Computed values

Task: estimate the transition-state theory on PBEsol with r2SCAN+rVV10's prefactor result for an isolated Cu adatom at the B-type step (triangular microfacet) on Mg(0001) (remark: the same calculation in r2SCAN+rVV10 missed its lab check on barriers; the adatom is metastable, as it's lower once it enters or rearranges the surface; only a scale, as the barrier is under 3 kT).
Answer: terrace hopping rate per path at 25 °C 9.6e+11 s⁻¹, terrace hopping rate per path at 100 °C 1.1e+12 s⁻¹, terrace hopping rate per path at 250 °C 1.3e+12 s⁻¹ and terrace hopping rate per path at 400 °C 1.5e+12 s⁻¹

Q: What does transition-state theory on PBEsol give for a single Bi adatom at a B step (with a triangular microfacet) of Rh(111) (remark: the same calculation in r2SCAN+rVV10 missed its lab check on barriers)?
A: The terrace hopping rate per path at 25 °C is 1.1e+09 s⁻¹, the terrace hopping rate per path at 100 °C is 4.5e+09 s⁻¹, the terrace hopping rate per path at 250 °C is 2.3e+10 s⁻¹ and the terrace hopping rate per path at 400 °C is 5.7e+10 s⁻¹.